KRb5F6 (C2/m)
functional: GGA-PBEsol
mean electron mass: 0.48 electron masses